MgHg2Zn3S6 (space group P3m1) by hybrid DFT (HSE06) => calculated minimum direct band gap 1.838 eV
GaCuMgSr (space group R3m) by rVV10 => formation energy from the elements -0.19 eV atom⁻¹
TaAsO5 (space group P4/nmm) by DFT-PBEsol => ε∞ (isotropic average) 4.413, orientationally averaged refractive index in the long-wavelength limit 2.101, optical birefringence (extraordinary minus ordinary) 0.063
Y2Ga2Al3As7 (space group R3m) by DFT-PBEsol => V/N 25.3 Å^3/atom